DFT results

cubic Cu$_2$AgSn (Fm$\bar{3}$m, No. 225); r²SCAN; unit-cell edge length a: 6.304 angstrom; density: 9.375 g/cm³; average nearest-neighbor distance ⟨d$_{NN}$⟩: 2.730 angstrom; shortest center-to-vertex distance in the Cu coordination polyhedron: 2.730 angstrom; longest Cu–neighbour distance in the first coordination sphere: 2.730 angstrom
trigonal WMoS$_3$Se (P3m1, No. 156), +1.6% equibiaxial strain in (0001); PBE+D3(BJ); unit-cell edge length a: 3.233 angstrom; cell parameter along the c axis: 12.19 angstrom; density: 6.847 g/cm³; average nearest-neighbor distance ⟨d$_{NN}$⟩: 2.437 angstrom; shortest center-to-vertex distance in the Se coordination polyhedron: 2.535 angstrom; longest Se–neighbour distance in the first coordination sphere: 2.535 angstrom
tetragonal Ca$_5$OSe$_4$ (I4/mmm, No. 139); GGA-PBEsol; unit-cell edge length a: 4.067 angstrom; cell parameter along the c axis: 28.11 angstrom; density: 3.801 g/cm³; average nearest-neighbor distance ⟨d$_{NN}$⟩: 2.672 angstrom; shortest center-to-vertex distance in the Se coordination polyhedron: 2.712 angstrom; longest Se–neighbour distance in the first coordination sphere: 3.133 angstrom
trigonal Ga$_2$TeSe (P3m1, No. 156), -2.4% equibiaxial strain in (0001); PBE+D3(BJ); unit-cell edge length a: 3.843 angstrom; cell parameter along the c axis: 32.88 angstrom; density: 5.464 g/cm³; average nearest-neighbor distance ⟨d$_{NN}$⟩: 2.502 angstrom; shortest center-to-vertex distance in the Ga coordination polyhedron: 2.433 angstrom; longest Ga–neighbour distance in the first coordination sphere: 2.620 angstrom